When vacancy-ordered double perovskite Cl₆Rb₂Zr(111) in Fm3̄m (5.8 Å film) is calculated with r²SCAN, the EA is 3.12 eV.
We ran r²SCAN on the (11-20) surface of CsAcS2 in R-3m (4.4 Å film) and found that its EA is 1.48 eV.
We ran r²SCAN on Mg₂Te₃Zn(010) in Cc (13.4 Å film) and found that its EA is 3.23 eV.
When HgS₃Zn₂(112̄0) in R3m (3.9 Å film) is calculated with GGA-PBEsol, the EA is 3.75 eV.
When the (11-20) surface of Cd4HgS4Se in R3m (8.3 Å film) is calculated with r2SCAN+D3(BJ), the EA is 4.32 eV.
When a sheet of FI₂La in P6₃/mmc (4 layers) is calculated with rev-vdW-DF2, the EA is 4.01 eV.
When Hg₂Se₃Zn(112̄0) in P3m1 (6.3 Å film) is calculated with HSE, the EA is 4.17 eV.
We ran HSE on a (100) film of AsFSrZn (about 8 Å thick, with Bi for the outermost As) and found that its EA is 2.37 eV.
When BaSeSrTe(112̄0) in R3m (4.6 Å film) is calculated with PBEsol+D3(BJ), the EA is 2.08 eV.
We ran optB86b-vdW on a sheet of Cu₂MoSe₄ in I4̄2m (4 layers) and found that its EA is 4.46 eV.
We ran GGA-PBEsol on AlH₆Pr(112̄0) in R3̄m (9.4 Å film) and found that its EA is 4.13 eV.
When a sheet of I₂La₂Pb in P3̄m1 (1 layer) is calculated with HLE17, the EA is 5.13 eV.
When a sheet of Ga2SeS is calculated with HSE, the EA is 3.39 eV.
We ran r²SCAN on CdSe₆Sn₅(010) in C2/m (12.5 Å film) and found that its EA is 3.75 eV.
When the (001) surface of ScWN3 in P21/m (7.5 Å film) is calculated with LDA, the EA is 3.75 eV.
When MoN₂Zn(112̄0) in P6₃mc (7.2 Å film) is calculated with SG4, the EA is 3.80 eV.